Computed values

With r2SCAN, we obtain for the (0001) facet of low quartz (SiO2) (9.1 Å thick film) an E_vac − E_CBM of 4.29 eV. As measured, SiO2 (amorphous) has an electron affinity of 0.9 eV (300 K, approximate).